crystal & space group & functional & DOS near E_F (about ±0.4 eV) [states/eV per atom] \\
\hline
Sc2Co2Si & C2/m & r2SCAN & 0.873 \\